Formula & Case & Functional & tin–ring nitrogen bond length [Å] & Bond length R(Sn–OH) [Å] & Length of the shortest Sn–OH₂ bond [Å] & Longest Sn–water bond distance [Å] \\
\hline
neutral complex [Sn(CH2N5)(OH)(H2O)2] in water & distorted seesaw, singlet, ligand bound by 1 ring N; ligand, in any protonation state: 5-aminotetrazolate & B3LYP-D4/C-PCM with no outer waters & 2.269 & 2.086 & 2.578 & 2.584 \\